Calculated properties

When scandium interstitial in methylated silica glass (SiCOH) with two methyls per three silicon atoms (electron chemical potential at midgap) is calculated with r2SCAN (remark: not checked against measurements; the glass is a bond-switching model; a higher charge may be more stable), the charge state with the lowest formation energy is 1 e.
When a single interstitial Mn atom in a-Si3N4 (electron chemical potential at midgap) is calculated with HSE06 on r²SCAN geometries (remark: not checked against measurements; a learned potential made the glass; no lower charge was tried; the guest binds to a flaw of the glass in some cells; this method may prefer other sites), the charge state with the lowest formation energy is 0.00 e.
We ran r2SCAN on an added cobalt atom in densified amorphous SiO2 (electron chemical potential at midgap) (remark: not checked against measurements; the glass is a bond-switching model) and found that its charge state with the lowest formation energy is 1 e.
When a single interstitial Ir atom in a-La2O3 (electron chemical potential at midgap) is calculated with PBEsol on r²SCAN geometries (remark: not checked against measurements; a learned potential made the glass), the charge state with the lowest formation energy is 1 e.
We ran DD-PBE0 on r²SCAN geometries on an extra Y atom in fluorosilicate glass (SiOF) with 7% F (electron chemical potential at midgap) (remark: not checked against measurements; the glass is a bond-switching model) and found that its charge state with the lowest formation energy is 1 e.
We ran DD-PBE0 on r²SCAN geometries on a single interstitial Co atom in a-SrTiO3 (electron chemical potential at midgap) (remark: not checked against measurements; a learned potential made the glass) and found that its charge state with the lowest formation energy is 2 e.
We ran HSE06 on r²SCAN geometries on Hf_Ge at a Lomer edge dislocation in Ge (space group Fd-3m, no. 227) (Burgers vector 1/2⟨110⟩, line along ⟨110⟩, glide plane (001), core structure: 5/7 ring, one defect per 16.1 Å of line) (remark: not checked against measurements; an electronic state is unsure; the crystal between the cell's cores is strongly sheared) and found that its stable q (core site, EF 12% of the way from VBM to CBM) is 0.00 e and its most stable charge state in the bulk with the Fermi level 12% of the way up the gap is 0.00 e.
When an additional Ir atom in carbon-doped oxide (SiCOH) with one methyl per Si atom (electron chemical potential at midgap) is calculated with r2SCAN (remark: not checked against measurements; the glass is a bond-switching model), the charge state with the lowest formation energy is 0.00 e.
When interstitial lithium at an a-type threading edge dislocation (TED) in AlN (space group P63mc, no. 186) (Burgers vector 1/3⟨11-20⟩, line along [0001], glide plane (1-100), core structure: 4 ring, one defect per 10.0 Å of line) is calculated with HSE06 on r²SCAN geometries (remark: not checked against measurements), the thermodynamically stable defect charge state at the core, midgap Fermi level is 1 e, the most stable charge state in the bulk with the Fermi level at mid-gap is 1 e, the core-site defect level (+1/0) above bulk Ev is 2.84 eV and the core-site defect level (0/-1) above bulk Ev is 3.48 eV.
We ran r2SCAN on a single interstitial Au atom in a-HfO2 (electron chemical potential at midgap) (remark: not checked against measurements; a learned potential made the glass) and found that its charge state with the lowest formation energy is 1 e.
When an extra Mo atom in amorphous SrTiO3 (Fermi level at mid-gap) is calculated with r²SCAN+rVV10 on r²SCAN geometries (remark: not checked against measurements; a learned potential made the glass), the charge state with the lowest formation energy is 4 e.
When substitutional O on the P site at the P core of the undissociated 60° dislocation in InP (space group F-43m, no. 216) (Burgers vector 1/2⟨110⟩, line along ⟨110⟩, glide plane (111), core structure: glide set, with a 5/7 ring and a single period, one defect per 16.7 Å of line) is calculated with HSE06 on r²SCAN geometries (remark: not checked against measurements), the stable q (core site, EF 63% of the way from VBM to CBM) is 1 e, the most stable charge state in the bulk with the Fermi level 63% of the way up the gap is 1 e and the +1/0 charge-state transition energy in the bulk crystal, away from the dislocation, referenced to the bulk valence band edge is 1.14 eV.